Calculated properties

Crystal, Symmetry, Method, Remark, Mixing energy relative to BiSBr and BiSCl in the Pnma structure [meV/atom]
ordered BiSBr0.5Cl0.5, #31, PBE+D3, doubtful: it includes the strain energy of another functional's geometry, 1.767